Simulation summary

formula & space group & system & method & remark & result \\
\hline
TaSi$_2$C$_3$ & No. 8 & neutral Ta-on-Si antisite defect ($\mathrm{Ta_{Si}}$) (site 3 of 4), 36 atoms per supercell & GGA-PBEsol & - & N(E) within ~0.4 eV of E$_F$ 0.330 states/eV per atom \\
FeTlS$_2$ & No. 12 & - & r²SCAN & not the ground state; doubtful & theoretical energy band gap 0.0 eV \\
Cu$_2$SrSe$_2$ & No. 164 & - & r²SCAN+D3(BJ) & - & V/N 21 Å³/atom \\
Al$_2$Ni$_6$Y$_3$ & No. 229 & Al-site Zn ($\mathrm{Zn_{Al}}$), 1 out of 8 & PET-MAD-S 1.6 (machine-learned potential) & - & substitution energy E$_{sub}$ 0.5 eV \\
Co$_5$Fe$_2$Ti & No. 139 & (100) surface, 5.8 Å thick layer & PET-OMat-S (machine-learned potential) & - & surface energy 2.3 J m⁻² \\
NbAs$_2$ & No. 12 & Nb-site W ($\mathrm{W_{Nb}}$), 1 out of 16 & r²SCAN & - & a 9.347 Å; unit-cell parameter b 3.423 Å; c 7.820 Å; doped-site bond distance d$_{avg}$, averaged over the 11 nearest neighbours 2.838 Å; ΔV/V (per-atom volumes) -0.428 % \\
Sc3RhAl3Sn2 & P-62m & (10-10) surface, 12.0 Å film & r²SCAN & - & average distance from each atom to its closest neighbor 2.688 Å; vertical distance between the film's topmost and bottommost nuclei 10.41 Å; closest atom–atom distance 2.551 Å \\
MoV$_5$ & No. 12 & (100) surface, 11.0 Å thick layer & HSE & - & vacuum work function 3.9 eV \\
Sc$_4$SbTeS$_3$ & No. 8 & - & SG4 & doubtful: it includes the strain energy of another functional's geometry & ΔH$_{mix}$ relative to Sc$_4$SbTe$_4$ (C2/m) and Sc$_4$SbS$_4$ (C2/m) 4.692 meV atom⁻¹ \\
PdRuLa$_2$ & No. 225 & neutral Ru-on-La antisite defect ($\mathrm{Ru_{La}}$), 32-atom simulation cell, with respect to the elemental phases & PET-OMAD-S (machine-learned potential) & - & formation energy E$_f$ 2.8 eV \\
WMoS2Te2 & R3m & Sb substituting for Mo, 1 in 4 & r²SCAN+rVV10 & - & a 3.387 Å; c 40.76 Å; doped-site bond distance d$_{avg}$, averaged over the 6 nearest neighbours 2.851 Å; ΔV/V (per-atom volumes) 3.482 % \\
Mo$_3$Nb$_2$Ta & No. 123 & (101) surface, 9.1 Å thick layer & HSE & doubtful: it includes the strain energy of another functional's geometry & surface energy 3.2 J m⁻² \\
Fe2Pt3 & Fdd2 & (010) surface, 9.7 Å film & GGA-PBEsol & doubtful: the cells may differ in a second way, such as a distortion that only some of them made, so their differences needn't come from the stated change & N(E) within ~0.2 eV of E$_F$ 0.957 states/eV per atom; electron spin polarization in an energy window around E$_F$ -43.92 %; maximum local spin moment 3.183 μB \\
3R-CaGe$_2$ & No. 166 & - & r²SCAN & - & ΔE$_f$ -0.6 eV/atom \\
Ta5W2CN6 & P3m1 & - & LDA & - & N(E) within ~0.4 eV of E$_F$ 0.306 states/eV per atom \\
Hf3ZrPt4Al2Bi2 & C2 & - & vdW-DF & doubtful: it includes the strain energy of another functional's geometry & ΔH$_{mix}$ relative to Zr$_2$Pt$_2$AlBi (I-42d) and Hf$_2$Pt$_2$AlBi (I-42d) -0.441 meV atom⁻¹ \\